Calculations on gaseous MgH(NEt2) (name: (diethylamido)hydridomagnesium) with ωB97M-V//ωB97X-D3(BJ) (remark: the ion is at best metastable) yield a Mg 3s character of the excess-electron orbital in the relaxed anion of 42 %, a H 1s character of the excess-electron orbital in the relaxed anion of 14 %, an excess-electron orbital weight outside the occupied free-atom shells (relaxed anion) of 40 % and a root-mean-square (RMS) radius of the orbital occupied by the extra electron in the geometry-optimized anion of 2.6 angstrom.